Q: What does PBEsol give for Y4P3Bi (Pm-3m, no. 221) (at 0.5 GPa)?
A: The atomic volume is 24.0 Å^3/atom.

Task: estimate the r²SCAN+D3(BJ) result for C10H5ClF2As2OS (P-1, no. 2).
Answer: atomic volume 13.7 Å^3/atom

Task: estimate the SOGGA result for MgIrRhAl (F-43m, no. 216) (+2% biaxial strain in the (001) plane).
Answer: atomic volume 14.0 Å^3/atom

Task: estimate the GFN1-xTB (tight binding) result for ordered InAs0.875Sb0.125 (P-4m2, no. 115) (+2.4% biaxial strain in the (001) plane).
Answer: atomic volume 29.2 Å^3/atom